When rhombohedral Ca3Pd2Zn7 (R-3m) is calculated with r²SCAN, the elastic shear modulus is 27.6 GPa, the Young's modulus is 72.9 GPa, the Poisson ratio (ν) is 0.32, the mass density is 5.96 g/cm^3, the bulk modulus under hydrostatic loading is 67.8 GPa and the elastic anisotropy index Aᵁ is 0.13.

When triclinic ZnGe12Si16P3 (P1) is calculated with r²SCAN, the number of 3d electrons per zinc atom in filled states is 9.9, the mean energy of the filled zinc 3d states measured from the Fermi level is -7.83 eV, the number of 4s electrons per germanium atom in filled states is 1.3, the mean energy of the filled germanium 4s states measured from the Fermi level is -10.03 eV, the number of 4p electrons per germanium atom in filled states is 2.7 and the mean energy of the filled germanium 4p states measured from the Fermi level is -4.50 eV.

We ran r²SCAN on orthorhombic Nb4RuPt3 (Pmmm) and found that its CIE 1976 lightness is 82, its colour parameter a* is -2, its b* is 0.00 and its CIELAB chroma C* is 2.

When orthorhombic HfPtSi2 (Cmcm) is calculated with r²SCAN, the average volume of hafnium atoms by Bader partitioning is 14.2 Å3, the average volume of platinum atoms by Bader partitioning is 25.0 Å3 and the average volume of silicon atoms by Bader partitioning is 12.7 Å3.

When monoclinic Ca2TaMoO6 (P21/c) is calculated with r²SCAN+U, the Mo spin moment magnitude (with SOC) is 1.70 μB.

When CoPdPt3 (C2/m) is calculated with r²SCAN, the C44 is 62.4 GPa, the C55 is 104 GPa, the C66 is 102 GPa, the C15 is -4.0 GPa, the C25 is 7.4 GPa and the C35 is 13.2 GPa.

We ran r²SCAN+rVV10 on orthorhombic BaBiSb (Cmcm) and found that its abs(CQ) for Bi is 993 MHz, its maximum bismuth nuclear quadrupole resonance (NQR) frequency is 165 MHz, its Sb-site Vzz is -47.1 ×10²¹ V/m², its EFG asymmetry parameter η at the Sb site is 0.21, its abs(CQ) for Sb is 619 MHz and its maximum antimony nuclear quadrupole resonance (NQR) frequency is 184 MHz.

When monoclinic Sr4N2BrCl (P2/m) is calculated with r²SCAN, the mean Bader effective charge QB of Sr is 1.44 e, the mean Bader effective charge QB of N is -2.02 e, the mean Bader effective charge QB of Br is -0.84 e and the mean Bader effective charge QB of Cl is -0.87 e.

When tetragonal Ca2TaPt3Ge4 (P-4m2) is calculated with r²SCAN, the imaginary part of the dielectric constant due to interband transitions at 0.5 eV is 59, the imaginary part of the dielectric constant due to interband transitions at 0.75 eV is 36, the imaginary part of the dielectric constant due to interband transitions at 1 eV is 26, the imaginary part of the dielectric constant due to interband transitions at 1.25 eV is 22, the imaginary part of the dielectric constant due to interband transitions at 1.5 eV is 19 and the imaginary part of the dielectric constant due to interband transitions at 2 eV is 19.

When orthorhombic La2Se5 (Cmcm) is calculated with r²SCAN+rVV10, the λ at the reflectance dip is 460 nm and the reflectance at the dip is 18 %.

When monoclinic K3SiPo3 (C2/m) is calculated with r²SCAN+rVV10, the volume per atom is 39 A^3/atom.

We ran r²SCAN on monoclinic Ca2Mg3Au2 (C2/m) and found that its average volume of calcium atoms by Bader partitioning is 15.7 Å3, its average volume of magnesium atoms by Bader partitioning is 13.2 Å3 and its average volume of gold atoms by Bader partitioning is 47.7 Å3.

We ran r²SCAN on tetragonal Sc4CuAl3 (P4/mmm) and found that its elastic shear modulus is 44.7 GPa, its Young's modulus is 114 GPa, its Poisson ratio (ν) is 0.27, its mass density is 3.59 g/cm^3, its bulk modulus under hydrostatic loading is 83.8 GPa and its elastic anisotropy index Aᵁ is 4.6.

When C12H14CaN2O8 (C2/m) is calculated with r²SCAN+rVV10, the electron effective mass me* along the a direction is 5.1 m_0.

We ran r²SCAN on LiMo2O5(AsO4) (Pmmn) and found that its effective electron mass in the b direction is 1.1 m_0, its electron effective mass me* along the a direction is 1.9 m_0 and its electron mass parallel to the c-axis is 29 m_0.

When Tl2AgBiF6 (C2/m) is calculated with r²SCAN, the number of 6s electrons per thallium atom in filled states is 1.9, the occupied Tl 6s band center relative to the valence band maximum is -3.66 eV, the number of 6p electrons per thallium atom in filled states is 0.4, the occupied Tl 6p band center relative to the valence band maximum is -4.29 eV, the number of 4d electrons per silver atom in filled states is 9.9 and the occupied Ag 4d band center relative to the valence band maximum is -1.19 eV.